DFT results

Calculations on rock-salt manganese(II) telluride (for T = 300 K) with r²SCAN+rVV10 yield a κph of 3.2 W/mK, an isotopically pure κph of 3.2 W/mK, a lattice thermal conductivity κL for 100 nm grains of 2.3 W/mK, a lattice thermal diffusivity (D_lat) of 1.9 mm²/s, a CV per unit volume of 1.67 MJ/(m³ K) and an anharmonic linewidth/frequency (heat-capacity-weighted, %) of 5.0. In the lab, MnTe (P63/mmc) shows a thermal conductivity of 0.013 W/(cm K) (298 K, stoichiometric).

Calculations on La₂O₅S₂Zr₂ [I4/mmm] with r²SCAN (remark: without LO-TO splitting) yield a maximum zone-center phonon frequency (no LO-TO splitting) of 835 cm⁻¹.